When cubic Ba2RhTaO6 [Fm-3m] is calculated with DFT (r2SCAN) (remark: doubtful), the mean lattice thermal conductivity at 300 K with a single isotope of each element is 10.04 W/(m K).
When cubic Zn4SO3 [P-43m] is calculated with DFT-PBEsol, the mean lattice thermal conductivity at 300 K with a single isotope of each element is 20.41 W/(m K).